DFT results

Formula  System  Theory  Remark  Charge state with minimum formation energy at the GaAs VBM [e]  Charge state with the lowest formation energy for E<sub>F</sub> at the CBM of GaAs [e]
near-interface As vacancy in HfO<sub>2</sub>/GaAs(110)  IF 1, upper (110) GaAs face against HfO<sub>2</sub>, depth 7.1 Å in GaAs, NN: 4 Ga  HISS  one site in one model; shallow levels aren't counted; the defect moves or rebonds away from this site  3  -3